LaTi2Mn3 [P4/mmm] by PBEsol+U => net magnetic moment 0.81 μB per atom
HfTaMn2 [P4/mmm] by optB86b-vdW => net magnetic moment 0.09 μB per atom
CoAg5 [Cmmm, #65], at the lattice parameters of PtAg5 by HSEsol => net magnetic moment 0.34 μB per atom
double perovskite Sr2CrSbO6 [C2/m, #12] by LDA+U => net magnetic moment 0.30 μB per atom
AgCuAsO4 [I-4], +4.5% shear strain between [100] and [001] by r²SCAN+D3(BJ) => net magnetic moment 0.14 μB per atom
TiV2CN2 [P3m1, #156], at the lattice parameters of TiW2CN2 by AM05 => net magnetic moment 0.15 μB per atom
NiCu [Pm-3m, #221], at the lattice parameters of PdCu by PBEsol+SOC => net magnetic moment 0.14 μB per atom
CrLi8 [I4/mmm] by DFT-HSE06 => net magnetic moment 0.56 μB per atom
FeCo4Ge3 [P4/mmm, #123] by rev-vdW-DF2 => net magnetic moment 0.80 μB per atom
YMnCoGe2 [F222, #22] by TM => net magnetic moment 0.70 μB per atom
MnSnS4 [P2/m, #10], +1.5% shear, axes [010] and [001] by MS-PBEl => net magnetic moment 0.50 μB per atom
MgMn2Au3 [P4/mmm, #123] by PBEsol+SOC (remark: not the ground state) => net magnetic moment 1.38 μB per atom
SmTlSe2 [R-3m, #166] by DFT-PBEsol => net magnetic moment 1.27 μB per atom
SrMn2Sn2 [I4/mmm, #139] by SCAN+rVV10 => net magnetic moment 0.00 μB per atom
LiFeI4 [I-4, #82] by DFT-r2SCAN => net magnetic moment 0.00 μB per atom
Ca2Co3Zn [R-3m] by DFT-PBEsol => net magnetic moment 0.53 μB per atom